DFT results

Task: estimate the PBEsol+SOC result for a (100)-oriented surface of tetragonal CdCe2Pd2 (P4/mbm, #127) (3.8 Å thick film).
Answer: density of states within about 0.2 eV of the Fermi level 3.505 states/eV per atom, largest spin moment on one atom 0.956 μB and largest orbital moment on one atom, in size 0.824 μB

Task: estimate the HSE06 result for the (110) surface of Ti5RhPd4 (P4/mmm) (8.0 Å film).
Answer: density of states within about 0.2 eV of the Fermi level 0.907 states/eV per atom

Task: estimate the r2SCAN result for tetragonal Ru5ScV4 (P4/mmm, #123).
Answer: density of states within about 0.2 eV of the Fermi level 1.108 states/eV per atom

Task: estimate the N12 result for tetragonal GeMnPr (P4/nmm, #129).
Answer: density of states within about 0.2 eV of the Fermi level 1.759 states/eV per atom, spin polarisation near the Fermi level 44.93 % and largest spin moment on one atom 2.118 μB

Task: estimate the optPBE-vdW result for hexagonal AlCu2Ti (P63/mmc, #194).
Answer: density of states within about 0.2 eV of the Fermi level 0.450 states/eV per atom

Task: estimate the LDA result for monoclinic ClCuI (C2/m, #12).
Answer: density of states within about 0.2 eV of the Fermi level 0.474 states/eV per atom

Task: estimate the r2SCAN result for the (100) surface of La2PtPd2 (Immm) (12.4 Å film) (remark: doubtful).
Answer: density of states within about 0.2 eV of the Fermi level 0.535 states/eV per atom

Q: What does r2SCAN give for a (100)-oriented surface of tetragonal BaCo2Ge2 (I4/mmm, #139) (5.9 Å thick film)?
A: The density of states within about 0.2 eV of the Fermi level is 0.613 states/eV per atom.